amorphous 2:1:1 indium-gallium-zinc oxide, H on metal at an O vacancy holding one H (charge -1; with two electrons trapped on metals) by LAK on r2SCAN geometries (remark: such values missed their lab check, which had only other elements; a learned potential made the glass; most sites may ionize in a larger cell; some sites aren't minima in HSE06; some sites include a lasting rearrangement of the glass; most sites are probably less stable than at charge +1) → mean absolute value of C_Q(H-2) over the 5 sites bonded to 1 In plus 1 Ga 0.070 MHz, mean absolute value of C_Q(H-2) over the 7 sites bonded to 1 In plus 1 Zn 0.061 MHz, mean absolute value of C_Q(H-2) over the 3 sites bonded to 1 In plus 2 Zn 0.042 MHz
amorphous Ga-Zn oxide (Ga:Zn = 1:2), H on metal at interstitial H (charge -1) by HSE06 on r2SCAN geometries (remark: such values missed their lab check, which had only other elements; a learned potential made the glass; some sites include a lasting rearrangement of the glass; most sites probably have a lower form) → unsigned quadrupolar coupling C_Q of the ²H nucleus, average of 29 sites 0.066 MHz, minimum magnitude of the ²H quadrupolar coupling constant C_Q over 29 sites 0.041 MHz, largest ²H NMR quadrupolar coupling magnitude C_Q in a set of 29 sites 0.085 MHz, standard deviation (1σ) of the magnitude of the ²H quadrupolar coupling constant C_Q over 29 sites 0.013 MHz, mean ²H abs(C_Q), 3 sites bonded to 1 Ga 0.077 MHz, mean absolute value of C_Q(H-2) over the 7 sites bonded to 1 Ga plus 1 Zn 0.071 MHz
amorphous In-Ga-Zn oxide (In:Ga:Zn = 3:1:2), H on metal at an O vacancy holding one H (charge -1; with two electrons trapped on metals) by r²SCAN (remark: such values missed their lab check, which had only other elements; a learned potential made the glass; most sites may ionize in a larger cell; some sites aren't minima in HSE06; some sites include a lasting rearrangement of the glass; most sites are probably less stable than at charge +1) → unsigned quadrupolar coupling C_Q of the ²H nucleus, average of 22 sites 0.057 MHz, minimum magnitude of the ²H quadrupolar coupling constant C_Q over 22 sites 0.037 MHz, largest ²H NMR quadrupolar coupling magnitude C_Q in a set of 22 sites 0.087 MHz, standard deviation (1σ) of the magnitude of the ²H quadrupolar coupling constant C_Q over 22 sites 0.015 MHz, mean ²H abs(C_Q), 5 sites bonded to 2 In 0.053 MHz, mean absolute value of C_Q(H-2) over the 6 sites bonded to 1 In plus 1 Zn 0.060 MHz
amorphous 3:1:1 indium-gallium-zinc oxide, H on metal at an O vacancy holding one H (charge -1; with two electrons trapped on metals) by LAK on r2SCAN geometries (remark: such values missed their lab check, which had only other elements; a learned potential made the glass; most sites may ionize in a larger cell; some sites aren't minima in HSE06; some sites include a lasting rearrangement of the glass; most sites are probably less stable than at charge +1) → mean absolute value of C_Q(H-2) over the 12 sites bonded to 1 In plus 1 Zn 0.068 MHz
amorphous 1:1:2 indium-gallium-zinc oxide, H on metal at an O vacancy holding one H (charge +1) by r²SCAN (remark: such values missed their lab check, which had only other elements; a learned potential made the glass; some sites include a lasting rearrangement of the glass) → unsigned quadrupolar coupling C_Q of the ²H nucleus, average of 24 sites 0.055 MHz, minimum magnitude of the ²H quadrupolar coupling constant C_Q over 24 sites 0.034 MHz, largest ²H NMR quadrupolar coupling magnitude C_Q in a set of 24 sites 0.083 MHz, standard deviation (1σ) of the magnitude of the ²H quadrupolar coupling constant C_Q over 24 sites 0.014 MHz, mean absolute value of C_Q(H-2) over the 5 sites bonded to 1 Ga plus 1 Zn 0.067 MHz, mean absolute value of C_Q(H-2) over the 6 sites bonded to 1 In plus 1 Zn 0.044 MHz
amorphous 5:1:6 indium-gallium-zinc oxide, hydroxyl's H at interstitial H (charge +1) by LAK on r2SCAN geometries (remark: such values missed their lab check, which had only other elements; a learned potential made the glass; some sites aren't minima in HSE06; some sites include a lasting rearrangement of the glass) → mean abs(C_Q) for ²H over the 8 sites whose O is coordinated to 1 In + 2 Zn 0.228 MHz